aqueous cleavage of the Si-O bond of Si(NH2)(OH)2-OSiH3 (a cluster model of silicon oxynitride) by HO2⁻ (keeping its O-O bond), 3 additional explicit water molecules, 1 M etchant, associative mechanism by ωB97M-V/C-PCM//B3LYP-D4 (remark: this method missed its lab check; the change with temperature is unreliable) → log10 of the Eyring rate constant per bond (s⁻¹) at 80 °C and 1 M etchant 5.5
gallium on the aluminum site near the Al<sub>2</sub>O<sub>3</sub>/Al<sub>0.25</sub>Ga<sub>0.75</sub>N(0001) interface, amorphous Al<sub>2</sub>O<sub>3</sub> on Al<sub>0.25</sub>Ga<sub>0.75</sub>N(000-1) (N face), interface no. 2, 0.9 Å from the interface into the Al<sub>2</sub>O<sub>3</sub>, nearest neighbours 1 N + 3 O by hybrid DFT (HSE06) (remark: one site in one model; one charge is only metastable; the glass itself may hold the carrier; this method missed its lab check; includes rebonding) → vertical charge transition level above the Al<sub>0.25</sub>Ga<sub>0.75</sub>N VBM (charge +1 → 0) 1.92 eV, Franck-Condon shift in the final state of the +1 → 0 charge transition 2.33 eV, ΔQ = (Σ m<sub>i</sub> ΔR_i²)^½ between charge states +1 and 0 8.7 amu^½ Å
Pd at the Σ7 (321)/[-111] symmetric tilt GB in bcc Mo, area per solute atom of 0.93 nm² by DFT-PBEsol (remark: only its sign in r2SCAN was checked against measurements) → change in ideal work of separation per segregant atom, Rice-Wang thermodynamic model, segregant at its most favourable site on either fracture surface (negative if embrittling) -0.55 eV
bare β-Ga2O3(010), ordered monolayer of the amine C18H39N (R-NH2 → RNH2*, R = octadecyl) by BEEF-vdW on rev-vdW-DF2 geometries (remark: this kind of calculation missed its lab check; at one density or more, includes a rearrangement of the surface) → most stable coverage by energy per molecule (among 1.46, 2.91 and 4.37) 1.46 molecules/nm²
nitrogen interstitial close to the SiO<sub>2</sub>/Si<sub>3</sub>N<sub>4</sub> interface, depth 1.1 Å in amorphous SiO<sub>2</sub> measured from interface 2, bonds to 1 N and 1 Si in the +1 charge state and to 3 Si in the -3 state by hybrid DFT (HSE06) (remark: one site in one model; a metastable level; its depth differs with its charge; this method missed its lab check) → Fermi level above the amorphous Si<sub>3</sub>N<sub>4</sub> VBM at which charge states +1 and 0 have equal formation energy 0.78 eV, E<sub>C</sub> − E<sub>t</sub> (+1/0, a-Si<sub>3</sub>N<sub>4</sub>) 3.66 eV, Fermi level above the amorphous SiO<sub>2</sub> VBM at which charge states +1 and 0 have equal formation energy 3.12 eV, E<sub>C</sub> − E<sub>t</sub> (+1/0, a-SiO<sub>2</sub>) 4.36 eV
gas-phase dissociative ionization e⁻ + Ti(NMe2)3(OSiH3) → Ti(NMe2)3 + SiH3O⁺ (rearranged) + 2 e⁻ by B2GP-PLYP-D3(BJ)//ωB97X-D3(BJ) (remark: not checked against measurements) → thermodynamic threshold energy at 0 K 11.78 eV
bulk CdTe (F-43m) in which 1.56% of the tellurium sites are occupied by phosphorus (impurity density 2.3×10²⁰ cm⁻³), periodic dopant array, charge state q = 0, cell fixed to the undoped r2SCAN+rVV10 lattice, no SOC by LAK on r²SCAN geometries (remark: not checked against measurements) → free holes per dopant 1
amorphous In-Ga-Zn oxide (In:Ga:Zn = 2:3:1), In atom (bonded to 4 O at 2.06 to 2.14 Å), defect-free, quenched sample 7 by DFT (r2SCAN) (remark: such values missed their lab check, which had only other elements; a learned potential made the glass) → ¹¹⁵In NMR quadrupolar coupling parameter C_Q -170 MHz, quadrupolar asymmetry parameter η<sub>Q</sub> 0.72
monoclinic (P21/c) ZrO2 with Tb on 18.8% of the cation sites and compensating vacancies on 4.69% of the O sites, stress-free, one quasi-random Zr26Tb6O61 cell by DFT (r2SCAN) (remark: not checked against measurements) → average high-frequency dielectric constant ε<sub>∞</sub> 4.63
H-terminated Si(110) (one H per surface Si atom), etch step (*Si)Si(OH)3 + H2O2(g) → *Si(OH) + Si(OH)4(g) (H2O2 breaking the last Si-Si back bond; once the site has reacted with 2 H2O), lateral cell size: 1.25 nm² by HSE06-D3(BJ)//r²SCAN+rVV10 with a ωB97M-V cluster correction (remark: r2SCAN+rVV10 missed its lab check on barriers; a lower path may exist) → activation barrier relative to the adsorbed reactants 1.34 eV, barrier height relative to the separated reactants 0.83 eV
SiH<sub>4</sub> adsorbed on the (111) surface of Ir precovered with 2.5 Me-amd per nm², 1.61 nm² cell, Me-amd: N,N'-dimethylacetamidinate by optB88-vdW//rev-vdW-DF2 (remark: the same calculation in rev-vdW-DF2 missed its lab check on clean surfaces; a pose with a barely broken bond is lower; an adsorbed state may be short-lived; only a state on top of the layer, and a chemisorbed one may have been missed; it may split as it lands) → adsorbate binding energy (negative = attractive) -0.37 eV
Si3Ge (P-4m2) with Ga on 1.56% of the Ge sites (1.9×10²⁰ cm⁻³), ordered alloy, periodic array of neutral dopants, at the undoped r2SCAN lattice, no spin-orbit coupling by TASK on r²SCAN geometries (remark: the same calculation in HSE06 missed its lab check) → theoretical doping-induced band gap change between the host-like band edges -0.029 eV